Cs2SnP2 in Ibam by r2SCAN+rVV10 → formation energy -0.5 eV per atom
Ra2Pt in R-3m by linear response in PBEsol → electron-phonon coupling λ 0.13
BiMnSe2I in C2/m by r2SCAN+rVV10 → density 6.66 g/cm³, energy above competing phases 4 meV/atom, cohesive energy 3.24 eV/atom
Rh4Be7 in P-6m2 by r²SCAN → formation energy -0.5 eV per atom
K2Mg2O3 in P21/c by r2SCAN+rVV10 → density 2.80 g/cm³, energy above competing phases 32 meV/atom, cohesive energy 4.23 eV/atom
RbTi2O2F5 in Pmm2 by r2SCAN with independent particles and HSE06's gap, at 589 nm → birefringence at 589 nm, if that lies below the direct gap 0.390, refractive index at 589 nm, if that lies below the direct gap 1.70
BiGeAsO6 in P312 by r²SCAN → volume 12 Å³ per atom
Li2IrPd in P-6m2 by r²SCAN → density 9.71 g/cm³, energy above competing phases 25 meV/atom, cohesive energy 3.92 eV/atom, states at Fermi level 0.53 per eV per atom
YbGa4 in I4/mmm by r²SCAN → formation energy -0.4 eV per atom
Ti3Ge2 in P4/mbm by r²SCAN → density 5.99 g/cm³, cohesive energy 5.05 eV/atom, states at Fermi level 0.774 per eV per atom
TiNb2Cd in F-43m by linear response in PBEsol → electron-phonon coupling λ 0.76
Sr(SCN)2 in C2/m by QSGW → computed band gap 6.8 eV
trigonal GeSb4Te7 by r2SCAN+D4 → formation energy -0.1 eV per atom; vs measured: formation enthalpy = -135.32 kJ/mol (layered tetradymite-like, 298 K, silver-saturated, extrapolated from 455-505 K, EMF of galvanic cells)
TlGaSn2Se6 in P1 by r2SCAN+rVV10 → lowest optical vibration 20 cm⁻¹, highest vibration at Γ, with the longitudinal shift 266 cm⁻¹, frequency of Tl in step with its own copies 29 cm⁻¹
Li3Y2Rh9O18 in C2/m, temperature: 300 by Boltzmann equation in PET-MAD, on a structure that the potential relaxed and DFT didn't → share of the lattice thermal conductivity that is tunnelling between modes at 300 K by the Boltzmann equation in a learned potential 10 %, share of the heat-carrying phonons' scattering that is by four-phonon collisions at 300 K by the Boltzmann equation in a learned potential 17 %, free path beyond which half of the heat is carried at 300 K by the Boltzmann equation in a learned potential 15.7 nm
Pd3Hg in I4/mmm by r²SCAN → magnetic moment 0.0 μB per atom